LDA gives TiOsCoGa [F-43m, cubic] (remark: without LO-TO splitting) a highest phonon wavenumber at q = 0 (without LO–TO splitting) of 265 cm⁻¹.
r2SCAN gives SrMg2In3Pd2 [Cm, monoclinic] an average volume per atom of 23 Å3/atom.
HSE06 gives MgCdSe2 [P-4m2, tetragonal] (-1.2% biaxial strain in the (001) plane) a calculated E_gap of 2.5 eV.
r2SCAN predicts that TiZr3Nb2N6 [P-6m2, hexagonal] has a theoretical density of 7.355 g cm⁻³, an average distance from each atom to its closest neighbor of 2.214 Å, a lattice parameter a of 3.064 Å, a c-axis length of 16.42 Å and an average Ti-site bond length (6 nearest neighbors) of 2.170 Å.
HSE06 predicts that stannite Ag2ZnSnS4 (+1.5% biaxial strain in the (001) plane) has an average volume per atom of 23 Å3/atom.
PBEsol+D3(BJ) gives Mg2Zn2S3Se [Pm, monoclinic] (-0.8% uniaxial strain along [010]) an average volume per atom of 21 Å3/atom.
PET-OMat-S (machine-learned potential) gives Cr2FeAl [Pmmm] (+1.2% biaxial strain in the (001) plane) a lowest optical-branch frequency at the BZ center (negative for an imaginary mode) of 142.2 cm⁻¹.
HSE06 predicts that MgCdSi2P4 [I-4] has a calculated direct band gap of 2.111 eV.